- PbSnAs$_2$ in No. 122, with the lattice vectors of CdSnAs$_2$: TASK N(E) within ~0.2 eV of E$_F$ 0.115 states/eV per atom
- KLiSnS2 in C2/m: DFT-PBEsol ΔH$_f$ -0.97 eV/atom
- PtZn$_2$ in No. 139, with the lattice vectors of PtAu$_2$: DFT-PBEsol N(E) within ~0.2 eV of E$_F$ 0.352 states/eV per atom, Drude plasma energy ħω_p averaged over directions 7.161 eV, unscreened plasma energy in the basal plane 6.263 eV, Drude plasma energy ħω_p along the c axis 8.682 eV, direction-averaged resistivity scaling figure of merit (ρ$_{0λ}$) 10.08 10⁻¹⁶ Ω m², in-plane ρ$_0$ × λ (⊥ c) 12.42 10⁻¹⁶ Ω m²
- Ba$_3$HfSnPbO$_9$ in No. 156: TASK electron effective mass m* 0.31 mₑ